Calculated properties

| Compound | Space group | Theory | Elastic constant C33 [GPa] | Elastic constant C44 [GPa] | Poisson's ratio (Hill average) | Longitudinal speed of sound in a polycrystal [km/s] | Transverse speed of sound in a polycrystal [km/s] | Elastic Debye temperature [K] |
|---|---|---|---|---|---|---|---|---|
| MgSc<sub>4</sub>Ir<sub>2</sub> | R-3m, no. 166 | GGA-PBEsol | 143.6 | 36.49 | 0.393 | 4.431 | 1.857 | 233.3 |
| CoNiP | P4/nmm, no. 129 | r²SCAN | 469.9 | 91.78 | 0.314 | 6.827 | 3.553 | 537.9 |
| SrScIr<sub>2</sub>Ga<sub>2</sub> | P-3m1, no. 164 | HSEsol | 115.8 | 41.61 | 0.271 | 4.116 | 2.307 | 282.3 |
| Nb3Pt2 | I4/mmm | GGA-PBEsol | 346.0 | 76.17 | 0.358 | 4.853 | 2.284 | 299.6 |
| rhombohedral RbLi2SbCl6 | R-3 | GGA-PBEsol | 23.75 | 5.18 | 0.284 | 3.190 | 1.752 | 190.1 |
| ordered ZnS<sub>0.5</sub>Te<sub>0.5</sub> | I-42d, no. 122 | GGA-PBEsol | 86.28 | 40.19 | 0.300 | 4.404 | 2.354 | 274.5 |
| CaNiCoC<sub>2</sub> | I-4m2, no. 119 | HSE | 226.7 | 19.89 | 0.305 | 6.278 | 3.325 | 492.3 |
| Y<sub>2</sub>P | P4/nmm, no. 129 | r²SCAN | 191.6 | 52.46 | 0.217 | 5.522 | 3.320 | 382.3 |